First-principles data

[OFR2] rhombohedral zirconium molybdenum carbide (Zr2Mo2C3) (R3m, #160), neutral vacancy on the Zr sublattice (VZr) (6-fold site), calculated in a cell of 28 atoms: average DOS within approximately ±0.4 eV of the Fermi level = 0.515 states/eV per atom
[optB88-vdW] orthorhombic Co4BC (Fdd2, #43): average DOS within approximately ±0.4 eV of the Fermi level = 1.101 states/eV per atom
[r²SCAN+rVV10] orthorhombic Ta-Mo-Co-Al compound TaMoCo5Al (Amm2, #38), neutral Al antisite on the Co site (AlCo) (site 3 of 3), calculated in a cell of 32 atoms: average DOS within approximately ±0.4 eV of the Fermi level = 0.788 states/eV per atom
[r²SCAN+rVV10] trigonal TaMo3Se7Te (P3m1, #156), neutral vacancy on the Mo sublattice (VMo) (site 1 of 3), calculated in a cell of 36 atoms: average DOS within approximately ±0.4 eV of the Fermi level = 0.375 states/eV per atom